Within r2SCAN+rVV10, LaPaN$_2$Se [Cm, #8] is found to have a formation enthalpy of -2.08 eV atom⁻¹.
Within r²SCAN, SrCdAsH [P3m1, #156] (remark: without LO-TO splitting) is found to have a highest optical phonon frequency at Γ of 1143 cm-1.
CsSbO$_2$ [C2/c, #15] was studied in HSE06+D3, where its calculated band-gap energy equals 3.48 eV.
Within r²SCAN, SnMoO4 [P213] is found to have a crystallographic density D$_x$ of 4.70 g/cc, a decomposition energy (negative if stable) of 98 meV per atom and an atomisation energy per atom of 5.27 eV atom⁻¹.